[MS1] rutile vanadium dioxide [P4_2/mnm, tetragonal], Co(V) defect, doped with 12.5% cobalt: density of states within about 0.4 eV of the Fermi energy = 0.299 states/eV per atom, spin polarization around the Fermi energy = 92.92 %, cell spin magnetic moment = 6 μB, largest atomic spin magnetic moment = 1.025 μB